First-principles data

Calculations on Mg2PtPd3 (Cmmm) with r2SCAN meta-GGA yield a V/N of 15 Å^3/atom.

With r2SCAN meta-GGA, we obtain for Cu₂Co₅Ru (P6̄m2) an electronic density of states near the Fermi level (within about 0.4 eV) of 0.809 states/eV per atom, a near-EF spin polarization of -46.43 % and a highest spin moment of any atom of 1.836 μB.

Calculations on the neutral potassium self-interstitial (Kᵢ) in BiNa₂KBr₆ (R3) (supercell of 30 atoms) with SCAN+rVV10 yield a net μ_spin per cell of 0.985 μB and a highest spin moment of any atom of 0.407 μB.

With r2SCAN+rVV10, we obtain for oxygen on the nitrogen site (O_N) in Ni₂Mo₃N (P4₁32) (site fraction 1/4) a substitution energy E_sub of -0.8 eV.